Calculated properties

PBEsol on HSE06 bands run on geikielite (MgTiO3) in R-3, electrons (remark: At their thermal speed the carriers would travel less than 0.5 nm between collisions, so transport in bands, which the calculation assumes, doesn't hold) finished: maximum phonon energy = 104 meV
PBEsol on HSE06 bands + SOC run on 2H-MoTe2 in P63/mmc, holes finished: maximum phonon energy = 36 meV
PBEsol + SOC run on Pd2Sn in Pnma finished: maximum phonon energy = 26 meV
PBEsol + SOC run on Sc2PtAuGe2 in P3m1 finished: maximum phonon energy = 33 meV
PBEsol + SOC run on Sc6Te2S in C2/m finished: maximum phonon energy = 48 meV
DFT-r2SCAN run on L21 ScAg2In finished: maximum phonon energy = 26 meV
DFT-r2SCAN run on CaZn4 in I4/mmm finished: maximum phonon energy = 27 meV
PBEsol + SOC run on Y2CuAuAl6 in P4mm finished: maximum phonon energy = 49 meV
PBEsol on HSE06 bands + SOC run on cristobalite-like GeSe2 in I-42d, electrons finished: maximum phonon energy = 39 meV
DFT-r2SCAN run on HfTi2N in Cmmm finished: maximum phonon energy = 81 meV
DFT-r2SCAN run on CaPdIn2 in Cmcm finished: maximum phonon energy = 24 meV
DFT-r2SCAN run on Nb2AuSn in I4/mmm finished: maximum phonon energy = 29 meV
PBEsol + SOC run on HfSn2 in P6222 finished: maximum phonon energy = 24 meV
DFT-PBEsol run on Ni8Ge2B3 in Pmmn finished: maximum phonon energy = 95 meV
DFT-r2SCAN run on PrNiGa2 in Cmmm finished: maximum phonon energy = 36 meV
PBEsol + SOC run on Sr7Bi3O2 in I4/mmm finished: maximum phonon energy = 43 meV